DFT results

compound; symmetry; system; experiment; functional; remark; result
Ti₃CoIr₂Al₆; Cmmm; -; -; DFT (PBEsol); -; density of states within about 0.4 eV of the Fermi level 0.665 states/eV per atom
MoMn₂Al; Fm3̄m; -1.5% equibiaxial strain in (001); -; DFT (PBEsol); -; volume 12 Å³ per atom
BeZn₃S₄; P4̄3m; +1.6% axial strain in the [001] direction; -; r²SCAN+D3(BJ); -; static dielectric constant 8
Sc₂S; P3̄m1; +2.4% axial strain in the [11̄00] direction; -; DFT (r2SCAN); without LO-TO splitting; highest zone-center phonon 333 cm⁻¹
B4NP2As; R3m; -; -; PET-OMat-S (machine-learned potential); -; "shear modulus (Hill average) 57.75 GPa; Young's modulus (Hill average) 154.6 GPa; elastic constant C11 222.8 GPa; elastic constant C12 176.7 GPa; elastic constant C13 57.11 GPa; elastic constant C33 417.0 GPa"
ordered Ti₂Mo₀.₅W₀.₅C₂; Pm; +0.75% equibiaxial strain in (001); -; DFT (PBEsol); -; volume 11 Å³ per atom
Rb2K2BeP2; R3m; -; -; DFT (PBEsol); -; bulk modulus 18 GPa
L12 Au₃Cu; -; -; band gap 0 eV (ordered L1_2, metallic, no gap); optB86b-vdW; -; calculated band gap 0.0 eV
ordered Si₁.₅Ge₀.₅C; Imm2; -; -; MACE-MPA-0 (machine-learned potential); -; "shear modulus (Hill average) 68.90 GPa; Young's modulus (Hill average) 179.8 GPa; Poisson's ratio (Hill average) 0.305; Vickers hardness (empirical estimate) 10.40 GPa; longitudinal speed of sound in a polycrystal 8.074 km/s; transverse speed of sound in a polycrystal 4.276 km/s"
Li₇O₂Cl₃; I4/mmm; at a pressure of 1.5 GPa; -; DFT (r2SCAN); -; change in volume -2.848 %
NbW3Al4; Pm; -; -; HSE12+SOC; -; volume 16 Å³ per atom
ordered Rb₀.₅Na₀.₅IO₃; Pm; -; -; SevenNet-l3i5 (machine-learned potential); -; lowest optical phonon at the zone centre (negative if imaginary) -48.62 cm⁻¹
ordered Hg₀.₂Cd₀.₈Se₀.₈Te₀.₂; Imm2; constrained to the HgZn₄Se₄Te lattice; -; hybrid DFT (HSE06); -; calculated smallest direct gap 1.321 eV
LaFCl₂; P6₃/mmc; -; -; HSE06+D3; without LO-TO splitting; highest zone-center phonon 336 cm⁻¹
zirconium monotelluride; P6̄m2; -0.75% axial strain in the [112̄0] direction; -; DFT (r2SCAN); -; "density of states within about 0.2 eV of the Fermi level 0.142 states/eV per atom; energy relative to the unstrained cell 0.402 meV/atom; uniaxial stress, positive in tension -0.738 GPa"
LaCu; Cmcm; -; -; DFT (r2SCAN); -; "density of states within about 0.2 eV of the Fermi level 0.835 states/eV per atom; mean Fermi velocity 3.084 10⁵ m/s; Drude plasma energy (mean over directions) 3.336 eV; resistivity times mean free path, ρλ (mean over directions) 18.29 10⁻¹⁶ Ω m²"